Formula; Space group; Case; Functional; Remark; Result
α-quartz SiO2; -; Ga_Si–Ga_Si; PBE0; -; "trap level E_t − E_v (0/-) 1.82 eV; trap level E_t − E_v (-/2-) 3.78 eV"
BiSbTe3; #160; H_i; HSE; -; "trap level E_t − E_v (+/0) 0.64 eV; trap depth E_c − E_t (+/0) 0.00 eV"
AgP15; #2; Si_P, Wyckoff site 2i, x = 0.37, y = 0.55, z = 0.63; r2SCAN+rVV10 with HSE06 band edges; -; "trap level E_t − E_v (0/-) 0.74 eV; trap depth E_c − E_t (0/-) 0.91 eV"
orthorhombic MgGeN2; -; Ge_Mg; DD-RSH-CAM; further charges may be stable; "trap level E_t − E_v (2+/0) 3.76 eV; trap depth E_c − E_t (2+/0) 1.09 eV"
Tb3CuSiSe7; #173; Mg_Cu; r2SCAN with HSE06 band edges; 4f levels left out; "trap level E_t − E_v (+/0) 2.32 eV; trap depth E_c − E_t (+/0) 0.03 eV"
Bi2GeS4; R-3m; S vacancy, site 6c at 0 0 0.13; HSE; "further charges may be stable; By its imaginary polar vibration the perfect crystal would distort at 0 K, and these numbers are for the undistorted form"; "trap level E_t − E_v (2+/0) 1.20 eV; trap depth E_c − E_t (2+/0) 0.02 eV"
beta-SrNH; -; Li_Sr; HSE; -; "trap level E_t − E_v (+/-) 0.43 eV; trap depth E_c − E_t (+/-) 2.74 eV"
InP; -; Si_In–V_P; HSE; -; "trap level E_t − E_v (3+/2+) 0.05 eV; trap depth E_c − E_t (3+/2+) 1.30 eV; trap level E_t − E_v (2+/+) 0.69 eV; trap depth E_c − E_t (2+/+) 0.66 eV; trap level E_t − E_v (+/0) 0.77 eV; trap depth E_c − E_t (+/0) 0.58 eV"
RbPaS3; #221; P_S; r2SCAN+rVV10 with HSE06 band edges; -; "trap level E_t − E_v (3+/2+) 0.07 eV; trap depth E_c − E_t (3+/2+) 2.05 eV; trap level E_t − E_v (2+/+) 0.56 eV; trap depth E_c − E_t (2+/+) 1.57 eV; trap level E_t − E_v (+/0) 0.78 eV; trap depth E_c − E_t (+/0) 1.34 eV"
Ag2CuAsO4; #1; Sr_Ag, crystallographic site 1a located at 0.17, 0.75, 0.53; HSE; -; "trap level E_t − E_v (+/0) 0.99 eV; trap depth E_c − E_t (+/0) 0.11 eV"
HfO2; Pca21; La on Hf's site next to Si on Hf's site; HSE; the host may rearrange around La_Hf–Si_Hf(+1); "trap level E_t − E_v (+/0) 0.60 eV; trap depth E_c − E_t (+/0) 5.49 eV"
arsenopyrite-type RuSbTe; -; O_Te; r2SCAN with HSE06 band edges; further charges may be stable; "trap level E_t − E_v (2+/+) 0.14 eV; trap depth E_c − E_t (2+/+) 0.93 eV; trap level E_t − E_v (+/0) 0.43 eV; trap depth E_c − E_t (+/0) 0.64 eV; trap level E_t − E_v (0/2-) 0.83 eV; trap depth E_c − E_t (0/2-) 0.24 eV"
ordered Sr0.25Ca0.75O; #221; La_Sr; HSE; -; "trap level E_t − E_v (+/0) 5.00 eV; trap depth E_c − E_t (+/0) 0.03 eV"
ordered SrSe0.75S0.25; #166; S_i; r2SCAN+rVV10 with HSE06 band edges; further charges may be stable; "trap level E_t − E_v (0/2-) 2.72 eV; trap depth E_c − E_t (0/2-) 0.37 eV"
alpha-Al2O3; -; C_O–Zr_Al; HSE; -; "trap level E_t − E_v (3+/2+) 2.44 eV; trap depth E_c − E_t (3+/2+) 5.66 eV; trap level E_t − E_v (2+/+) 2.48 eV; trap depth E_c − E_t (2+/+) 5.62 eV; trap level E_t − E_v (+/0) 2.94 eV; trap depth E_c − E_t (+/0) 5.16 eV"
MgZnSe2; P-4m2; interstitial Mg; r2SCAN+rVV10 with HSE06 band edges; further charges may be stable; "trap level E_t − E_v (2+/0) 2.17 eV; trap depth E_c − E_t (2+/0) 0.77 eV"